Computed values

Calculations on AgCo2Ni (I4/mmm) with DFT-PBE yield a volume of 13 Å³/atom.
Calculations on CuMgPCl (Pmm2) (under uniaxial strain of -0.75% in the [100] direction) with SevenNet-0 (machine-learned potential) yield a volume of 21 Å³/atom.